Calculated properties

formula & symmetry & system & method & remark & result & measured \\
\hline
diamond cubic Si & Fd-3m, cubic & - & DFT-PBEsol & - & lattice constant a 5.433 Å & a = 5.431 Å (crystalline) \\
AlRu & - & film with its surfaces parallel to the (110) planes, ~12 Å thick, outermost Al replaced by Zr & DFT (LDA) & - & calculated band gap 0.00 eV & - \\
NiCoSi4(001) surface & C2/m, monoclinic & thickness t = 19.3 Å & DFT-PBEsol & - & density of states within about 0.2 eV of the Fermi level 0.286 states/eV per atom & - \\
InGaPAs & R3m & - & MACE-MPA-0 (machine-learned potential) & - & volume 25.2 Å³ per atom & - \\
YNbO4 & P21 & (100) surface, 15.6 Å film & MACE-MPA-0 (machine-learned potential) & - & surface energy 0.85 J/m² & - \\
GeSi4 & R-3m, rhombohedral & substitutional boron on the silicon site (site 3 of 4), site fraction 1/32 & RPBE & - & calculated widest gap near the Fermi level 0.501 eV; calculated gap between filled and empty levels 0.000 eV & Si0.8Ge0.2 (alloy, amorphous): optical gap = 1.62 eV (film, hydrogenated (a-Si1-xGex:H), glow discharge) \\
FeCdO2 & I4122, tetragonal & - & DFT-r2SCAN & doubtful: the cell and its end members may not have kept one structure & energy of mixing from FeO and CdO in the P42/mmc structure -61.05 meV/atom & - \\
NbVSe5 & Pm & - & PBE+D3(BJ) & - & volume 27.0 Å³ per atom & - \\
Ga4In2P3Sb3 & Pmm2, orthorhombic & neutral antisite gallium on the antimony sublattice (site 2 of 2), 24-atom cell, μi = μi(pure element) & DFT-r2SCAN & - & defect formation energy 0.99 eV & - \\
HfGe2SiO8 & P2, monoclinic & neutral germanium monovacancy (site 2 of 2), 24-atom cell, μi = μi(pure element) & MACE-MPA-0 (machine-learned potential) & - & defect formation energy 9.82 eV & - \\
wurtzite InSb & P63mc & (10-10) surface, 7.9 Å film & DFT (LDA) & - & electron affinity 4.13 eV & InSb (zincblende, F-43m): electron affinity = 4.59 eV (298 K) \\
In2TeSe & P3m1, trigonal & - & r2SCAN+D3(BJ) & - & hole mass (harmonic mean over directions) 0.170 m_e & - \\
InAg2(11-20) surface & R3m, rhombohedral & thickness t = 9.1 Å & DFT-r2SCAN & doubtful & density of states within about 0.2 eV of the Fermi level 0.328 states/eV per atom & - \\
Zr3S4Se2 & C2/m, monoclinic & isolated sheet, 1 ML & PBE0@PBE & - & ionization potential 6.76 eV & - \\
HgCd2S2Se & P3m1, trigonal & neutral antisite selenium on the mercury sublattice, (0001) biaxial strain ε = +1.6% (indexed on the ordered crystal's axes), 24 atoms per cell & DFT-PBE & - & mean outward shift of the defect site's first shell of neighbours 0.080 Å; largest shift of a host atom 0.146 Å & - \\
Pb3SnSSe2Te & Pmmm, orthorhombic & neutral antisite tellurium on the sulfur sublattice, 32-atom cell, μi = μi(pure element) & DFT-PBE & - & defect formation energy 0.58 eV & - \\